Calculated properties

| Crystal | System | Functional | Remark | Result |
|---|---|---|---|---|
| [Sb(C6H4O2)(OH)2]⁻ dissolved in water | seesaw, singlet, ligand bound by 2 phenolic O; ligand, in any protonation state: catecholate | B3LYP-D4/C-PCM with no outer waters | - | d(O–H) of the most positively charged hydrogen 0.972 angstrom; zero-point energy 292.4 kJ mol⁻¹; antimony coordination number (CN) 4 |
| [TiCl(H2O)5]³⁺ complex in water | geometry: octahedral, multiplicity: 1 | B3LYP-D4/C-PCM with no outer waters | - | d(O–H) of the most positively charged hydrogen 0.977 angstrom; zero-point energy 329.8 kJ mol⁻¹; titanium coordination number (CN) 6 |
| [MoF(OH)5]²⁻ anion in water | triplet state, octahedral geometry | B3LYP-D4/C-PCM with no outer waters | - | d(O–H) of the most positively charged hydrogen 0.970 angstrom; zero-point energy 168.9 kJ mol⁻¹; molybdenum coordination number (CN) 6 |
| aqueous [Ni(CH3O3S)(H2O)5]⁺ | octahedral, triplet, ligand bound by 1 sulfuryl O; ligand, in any protonation state: methanesulfonate | B3LYP-D4/C-PCM with no outer waters | - | d(O–H) of the most positively charged hydrogen 0.971 angstrom; zero-point energy 463.6 kJ mol⁻¹; nickel coordination number (CN) 6 |
| aqueous [Cu(C3H6NO3)(H2O)2] | distorted seesaw, singlet, ligand bound by 1 alcohol OH and 1 amine N, protonated at coordinated alcohol O; ligand, in any protonation state: L-serinate | B3LYP-D4/C-PCM with no outer waters | a structure keeps a stray imaginary mode | d(O–H) of the most positively charged hydrogen 0.971 angstrom; zero-point energy 397.7 kJ mol⁻¹; copper coordination number (CN) 4 |
| [Sn(HPO4)(OH)4(H2O)]²⁻ anion in water | octahedral, singlet, ligand bound by 1 phosphoryl O, protonated at phosphoryl O; ligand, in any protonation state: phosphate | B3LYP-D4/C-PCM with no outer waters | - | d(O–H) of the most positively charged hydrogen 0.971 angstrom; zero-point energy 272.3 kJ mol⁻¹; tin coordination number (CN) 6 |
| aqueous-phase [Zr(H2PO2)(OH)3(H2O)2] | distorted octahedral, singlet, ligand bound by 1 O; ligand, in any protonation state: hypophosphite | B3LYP-D4/C-PCM with no outer waters | - | d(O–H) of the most positively charged hydrogen 0.971 angstrom; zero-point energy 294.3 kJ mol⁻¹; zirconium coordination number (CN) 6 |
| [Ni(NH2OH)2(H2O)4]²⁺(aq) | octahedral, triplet, ligand bound by 2 amine N, protonated at O on N ×2; ligand, in any protonation state: hydroxylamine | B3LYP-D4/C-PCM with no outer waters | - | d(O–H) of the most positively charged hydrogen 0.971 angstrom; zero-point energy 488.3 kJ mol⁻¹; nickel coordination number (CN) 6 |
| [CoCl4(H2O)2]⁻ dissolved in water | geometry: octahedral, multiplicity: 1 | B3LYP-D4/C-PCM with no outer waters | a closed shell was kept, though an open one is lower; a structure keeps a stray imaginary mode | d(O–H) of the most positively charged hydrogen 0.973 angstrom; zero-point energy 147.2 kJ mol⁻¹; cobalt coordination number (CN) 6 |
| aqueous-phase [MoO2(C6H7O7)(OH)] | distorted octahedral, singlet, ligand bound by 1 alcohol O and 2 carboxyl O, protonated at carboxyl O ×3; ligand, in any protonation state: citrate | B3LYP-D4/C-PCM with no outer waters | - | d(O–H) of the most positively charged hydrogen 0.978 angstrom; zero-point energy 425.8 kJ mol⁻¹; molybdenum coordination number (CN) 6 |
| [Ru(OH)4(H2O)2]⁻ dissolved in water | octahedrally coordinated, doublet spin state | B3LYP-D4/C-PCM with no outer waters | - | d(O–H) of the most positively charged hydrogen 0.972 angstrom; zero-point energy 265.1 kJ mol⁻¹; ruthenium coordination number (CN) 6 |
| aqueous-phase [VCl2(OH)(H2O)3] | triplet state, octahedral geometry | B3LYP-D4/C-PCM with no outer waters | - | d(O–H) of the most positively charged hydrogen 0.972 angstrom; zero-point energy 233.0 kJ mol⁻¹; vanadium coordination number (CN) 6 |
| monocation [Cr(HPO4)(H2O)5]⁺ in water solution | octahedral, quartet, ligand bound by 1 phosphoryl O, protonated at phosphoryl O; ligand, in any protonation state: phosphate | B3LYP-D4/C-PCM with no outer waters | - | d(O–H) of the most positively charged hydrogen 0.973 angstrom; zero-point energy 404.7 kJ mol⁻¹; chromium coordination number (CN) 6 |
| aqueous [HfF2(OH)2(H2O)2] | distorted octahedral, singlet | B3LYP-D4/C-PCM with no outer waters | - | d(O–H) of the most positively charged hydrogen 0.971 angstrom; zero-point energy 195.5 kJ mol⁻¹; hafnium coordination number (CN) 6 |
| [Ru(C3H4N2)(H2O)5]²⁺(aq) | octahedral, singlet, ligand bound by 1 ring N, protonated at ring N; ligand, in any protonation state: pyrazole | B3LYP-D4/C-PCM with no outer waters | - | d(O–H) of the most positively charged hydrogen 0.972 angstrom; zero-point energy 525.9 kJ mol⁻¹; ruthenium coordination number (CN) 6 |
| aqueous-phase [SeO(OH)2] | trigonal-pyramidal geometry, singlet state | B3LYP-D4/C-PCM with no outer waters | - | d(O–H) of the most positively charged hydrogen 0.977 angstrom; zero-point energy 77.9 kJ mol⁻¹; selenium coordination number (CN) 3 |
| [NbOCl(OH)3(H2O)]⁻ dissolved in water | geometry: distorted octahedral, multiplicity: 1 | B3LYP-D4/C-PCM with no outer waters | - | d(O–H) of the most positively charged hydrogen 0.971 angstrom; zero-point energy 175.1 kJ mol⁻¹; niobium coordination number (CN) 6 |
| [As(C2H4NO2)(OH)5]⁻ dissolved in water | octahedral, singlet, ligand bound by 1 amine N; ligand, in any protonation state: glycinate | B3LYP-D4/C-PCM with no outer waters | - | d(O–H) of the most positively charged hydrogen 0.970 angstrom; zero-point energy 369.6 kJ mol⁻¹; arsenic coordination number (CN) 6 |
| aqueous [NbO(C4H4O6)(OH)2]⁻ | distorted octahedral, singlet, ligand bound by 1 alcohol OH and 2 carboxyl O, protonated at alcohol O and coordinated alcohol O; ligand, in any protonation state: L-tartrate | B3LYP-D4/C-PCM with no outer waters | - | d(O–H) of the most positively charged hydrogen 0.972 angstrom; zero-point energy 316.1 kJ mol⁻¹; niobium coordination number (CN) 6 |
| aqueous-phase [TiBr(OH)3(H2O)2] | geometry: distorted octahedral, multiplicity: 1 | B3LYP-D4/C-PCM with no outer waters | - | d(O–H) of the most positively charged hydrogen 0.972 angstrom; zero-point energy 228.1 kJ mol⁻¹; titanium coordination number (CN) 6 |
| aqueous-phase [VO2(H2PO4)(H2O)3] | distorted octahedral, singlet, ligand bound by 1 phosphoryl O, protonated at phosphoryl O ×2; ligand, in any protonation state: phosphate | B3LYP-D4/C-PCM with no outer waters | - | d(O–H) of the most positively charged hydrogen 0.972 angstrom; zero-point energy 317.1 kJ mol⁻¹; vanadium coordination number (CN) 6 |
| aqueous [SbCl(OH)3]⁻ | seesaw, singlet | B3LYP-D4/C-PCM with no outer waters | - | d(O–H) of the most positively charged hydrogen 0.973 angstrom; zero-point energy 102.0 kJ mol⁻¹; antimony coordination number (CN) 4 |
| [Ga(CH3S)(H2O)5]²⁺(aq) | octahedral, singlet, ligand bound by 1 thiol S; ligand, in any protonation state: methanethiolate | B3LYP-D4/C-PCM with no outer waters | - | d(O–H) of the most positively charged hydrogen 0.973 angstrom; zero-point energy 431.6 kJ mol⁻¹; gallium coordination number (CN) 6 |
| aqueous [VO(C6H7O7)(OH)(H2O)]⁺ | distorted octahedral, singlet, ligand bound by 1 alcohol O and 2 carboxyl O, protonated at carboxyl O ×3; ligand, in any protonation state: citrate | B3LYP-D4/C-PCM with no outer waters | - | d(O–H) of the most positively charged hydrogen 0.973 angstrom; zero-point energy 487.3 kJ mol⁻¹; vanadium coordination number (CN) 6 |
| [WO2(C2H3O2)(OH)3]²⁻ anion in water | distorted octahedral, singlet, ligand bound by 1 carboxyl O; ligand, in any protonation state: acetate | B3LYP-D4/C-PCM with no outer waters | - | d(O–H) of the most positively charged hydrogen 0.968 angstrom; zero-point energy 251.1 kJ mol⁻¹; tungsten coordination number (CN) 6 |
| monocation [Mg(C2H3O2)(H2O)5]⁺ in water solution | octahedral, singlet, ligand bound by 1 carboxyl O; ligand, in any protonation state: acetate | B3LYP-D4/C-PCM with no outer waters | - | d(O–H) of the most positively charged hydrogen 0.970 angstrom; zero-point energy 450.9 kJ mol⁻¹; magnesium coordination number (CN) 6 |
| [Hf(OH)2(H2O)6]²⁺(aq) | trigonal dodecahedral, S = 0 | B3LYP-D4/C-PCM with no outer waters | - | d(O–H) of the most positively charged hydrogen 0.971 angstrom; zero-point energy 460.3 kJ mol⁻¹; hafnium coordination number (CN) 8 |
| aqueous-phase [CdF(OH)(H2O)3] | distorted trigonal bipyramidal, singlet | B3LYP-D4/C-PCM with no outer waters | a structure keeps a stray imaginary mode | d(O–H) of the most positively charged hydrogen 0.971 angstrom; zero-point energy 219.6 kJ mol⁻¹; cadmium coordination number (CN) 5 |
| aqueous-phase [Cu(C6H4NO2)(H2O)] | distorted T-shaped, singlet, ligand bound by 1 carboxyl O and 1 ring N; ligand, in any protonation state: picolinate | B3LYP-D4/C-PCM with no outer waters | a structure keeps a stray imaginary mode | d(O–H) of the most positively charged hydrogen 0.972 angstrom; zero-point energy 307.8 kJ mol⁻¹; copper coordination number (CN) 3 |
| monocation [Co(NH3)2(OH)(H2O)3]⁺ in water solution | spin-3/2 octahedral complex | B3LYP-D4/C-PCM with no outer waters | - | d(O–H) of the most positively charged hydrogen 0.970 angstrom; zero-point energy 420.2 kJ mol⁻¹; cobalt coordination number (CN) 6 |
| [Pd(NH3)3(H2O)]²⁺(aq) | SP-4 geometry, singlet spin state | B3LYP-D4/C-PCM with no outer waters | - | d(O–H) of the most positively charged hydrogen 0.974 angstrom; zero-point energy 375.6 kJ mol⁻¹; palladium coordination number (CN) 4 |
| monocation [In(C4H5NO4)(H2O)4]⁺ in water solution | capped trigonal prismatic, singlet, ligand bound by 1 amine N and 2 carboxyl O; ligand, in any protonation state: iminodiacetate | B3LYP-D4/C-PCM with no outer waters | - | d(O–H) of the most positively charged hydrogen 0.973 angstrom; zero-point energy 526.2 kJ mol⁻¹; indium coordination number (CN) 7 |